DFT results

Within r²SCAN+rVV10, the reaction O-W(NtBu)2(NMe2)* + H2O2 → O-W(NtBu)2(OOH)* + HNMe2 (co-reactant's ligand exchange; following O-H* + W(NtBu)2(NMe2)2 → O-W(NtBu)2(NMe2)* + HNMe2; the grafted W is bonded to one O of the surface) on α-cristobalite SiO2(101) with 4.9 single silanols per nm² (1.63 nm² cell) is found to have a transition-state ν_imag (lower bound) of 794 cm^-1.